BaGeO2 in P1; r²SCAN; magnetic moment: 0.00 μB/atom
CuBS2 in P-4m2; r²SCAN; magnetic moment: 0.00 μB/atom
AuSbF2 in Cmcm; r²SCAN+rVV10; magnetic moment: 0.00 μB/atom
GaHF4 in Imma; r²SCAN+rVV10; magnetic moment: 0.00 μB/atom
Hf4Mn3Co2Ga3 in C2/m; r²SCAN; magnetic moment: 0.29 μB/atom
MnFe5Ga2N8 in P-42m; r²SCAN; magnetic moment: 0.06 μB/atom
LaMg3As3 in Pnnm; r²SCAN+rVV10; magnetic moment: 0.00 μB/atom
GdOs3B2 in P6/mmm; r²SCAN; magnetic moment: 1.12 μB/atom
MnPdGe2 in P2_1/c; r²SCAN (remark: the magnetic order is undecided); magnetic moment: 0.00 μB/atom
NbGe6 in C2; r²SCAN; magnetic moment: 0.00 μB/atom
Mo2SiO7 in P-1; r²SCAN+rVV10; magnetic moment: 0.00 μB/atom
PtSi2As4 in R-3m; r²SCAN+rVV10; magnetic moment: 0.00 μB/atom